Crystal; System; Theory; Remark; Result
the reaction CH3CH(CH3)NCHCNC(CH2)CH2* + O* → CH3CH(CH2)NCHCNC(CH2)CH2* + OH* on Ni(111); -; harmonic transition-state theory on optB88-vdW//rev-vdW-DF2; the same calculation in rev-vdW-DF2 missed its lab check on barriers; "log10 k_fwd (s⁻¹ per site, unit coverages) at 200 °C -2.1; log10 k_fwd (s⁻¹ per site, unit coverages) at 300 °C 0.4; log10 k_fwd (s⁻¹ per site, unit coverages) at 400 °C 2.2; 300 °C reverse rate constant per site at unit coverages, log10(k/s⁻¹) 4.1"
reaction Ti(N(CH3)2)2(Cp)* → Ti(N(CH3)2)2* + (Cp)* on Si-terminated C54-TiSi2(111); -; harmonic transition-state theory on r²SCAN+rVV10//rev-vdW-DF2; "the same calculation in rev-vdW-DF2 missed its lab check on barriers; the barrier may be too low, as DFT didn't follow the whole path; DFT didn't follow the whole path"; "200 °C forward rate constant, log10(k/s⁻¹) -0.3; 300 °C forward rate constant, log10(k/s⁻¹) 2.2; 400 °C forward rate constant, log10(k/s⁻¹) 4.0"
the reaction Ta(CH3O)5* + H* → Ta(CH3O)4* + CH3OH* on Si-terminated TaSi2(10-12); -; harmonic transition-state theory on r²SCAN+rVV10//rev-vdW-DF2; "the same calculation in rev-vdW-DF2 missed its lab check on barriers; the saddle is only one stage's, and another may be higher; DFT didn't follow the whole path"; "log10 k_fwd (s⁻¹ per site, unit coverages) at 200 °C -5.6; log10 k_fwd (s⁻¹ per site, unit coverages) at 300 °C -2.4; log10 k_fwd (s⁻¹ per site, unit coverages) at 400 °C -0.2; 300 °C reverse rate constant per site at unit coverages, log10(k/s⁻¹) 0.0"
CH3CH(CH2)OH* → CH3C(CH2)OH* + H* on Ir(111); -; harmonic transition-state theory on r²SCAN+rVV10//rev-vdW-DF2; the same calculation in rev-vdW-DF2 missed its lab check on barriers; "200 °C forward rate constant, log10(k/s⁻¹) 9.6; 300 °C forward rate constant, log10(k/s⁻¹) 10.3; 400 °C forward rate constant, log10(k/s⁻¹) 10.8; 300 °C reverse rate constant per site at unit coverages, log10(k/s⁻¹) 6.3"
the reaction Pt(MeCp)(CH3)* → Pt(MeCp)* + CH3* on Si-terminated PtSi(011) (axes b < a < c); -; harmonic transition-state theory on RPBE//rev-vdW-DF2; -; "200 °C forward rate constant, log10(k/s⁻¹) 11.1; 300 °C forward rate constant, log10(k/s⁻¹) 11.5; 400 °C forward rate constant, log10(k/s⁻¹) 11.7; 300 °C reverse rate constant per site at unit coverages, log10(k/s⁻¹) 0.7"
reaction Mo((CH3)3CN)2(N(CH3)2)2* + O* → Mo((CH3)3CN)2(CH3NCH2)(N(CH3)2)* + OH* on Mo(111); -; harmonic transition-state theory on rev-vdW-DF2; this method missed its lab check on barriers; "log10 k_fwd (s⁻¹ per site, unit coverages) at 200 °C 7.2; log10 k_fwd (s⁻¹ per site, unit coverages) at 300 °C 8.1; log10 k_fwd (s⁻¹ per site, unit coverages) at 400 °C 8.8; 300 °C reverse rate constant per site at unit coverages, log10(k/s⁻¹) 5.5"
BH2* → BH* + H* on Ru(10-15); -; harmonic transition-state theory on rev-vdW-DF2; this method missed its lab check on barriers; "200 °C forward rate constant, log10(k/s⁻¹) 11.8; 300 °C forward rate constant, log10(k/s⁻¹) 12.1; 400 °C forward rate constant, log10(k/s⁻¹) 12.3; 300 °C reverse rate constant per site at unit coverages, log10(k/s⁻¹) 9.9"
loss of one F atom from adsorbed SiF2I to the surface, forming SiFI* and F*, on Si-terminated Mo3Si(110); -; harmonic transition-state theory on r²SCAN+rVV10//rev-vdW-DF2; the same calculation in rev-vdW-DF2 missed its lab check on barriers; "200 °C forward rate constant, log10(k/s⁻¹) 3.5; 300 °C forward rate constant, log10(k/s⁻¹) 5.1; 400 °C forward rate constant, log10(k/s⁻¹) 6.2; 300 °C reverse rate constant per site at unit coverages, log10(k/s⁻¹) 9.0"
reaction cod* → cyclo[CH2CH2CHCHCH2CHCHCH]* + H* on Rh(111); cod: 1,5-cyclooctadiene; harmonic transition-state theory on r²SCAN+rVV10//rev-vdW-DF2; "the same calculation in rev-vdW-DF2 missed its lab check on barriers; the slab's lower magnetic state isn't used"; "200 °C forward rate constant, log10(k/s⁻¹) 11.5; 300 °C forward rate constant, log10(k/s⁻¹) 11.7; 400 °C forward rate constant, log10(k/s⁻¹) 11.9; 300 °C reverse rate constant per site at unit coverages, log10(k/s⁻¹) 4.6; log10 of the reactive sticking coefficient at 300 °C 0.0"
reaction Al(CH3)(Cp)* → Al(CH3)* + (Cp)* on Al/Ir-terminated IrAl(110); -; harmonic transition-state theory on RPBE//rev-vdW-DF2; -; "200 °C forward rate constant, log10(k/s⁻¹) 9.8; 300 °C forward rate constant, log10(k/s⁻¹) 10.4; 400 °C forward rate constant, log10(k/s⁻¹) 10.9; 300 °C reverse rate constant per site at unit coverages, log10(k/s⁻¹) 8.5"
surface reaction Mo(NH3)I(ads) → MoI(ads) + NH3(ads) on Mo/N-terminated β-Mo2N(001); -; harmonic transition-state theory on r²SCAN+rVV10//rev-vdW-DF2; the same calculation in rev-vdW-DF2 missed its lab check on barriers; "200 °C forward rate constant, log10(k/s⁻¹) 4.6; 300 °C forward rate constant, log10(k/s⁻¹) 6.0; 400 °C forward rate constant, log10(k/s⁻¹) 7.0"
the reaction (Cp)* → cyclo[CCHCHCHCH]* + H* on Ni/Si-terminated NiSi(111) precovered with 13.0 Si per nm²; 1.16 nm² cell; harmonic transition-state theory on optB88-vdW//rev-vdW-DF2; the same calculation in rev-vdW-DF2 missed its lab check on clean surfaces' barriers; "200 °C forward rate constant, log10(k/s⁻¹) 2.7; 300 °C forward rate constant, log10(k/s⁻¹) 4.9; 400 °C forward rate constant, log10(k/s⁻¹) 6.5; 300 °C reverse rate constant per site at unit coverages, log10(k/s⁻¹) 1.1"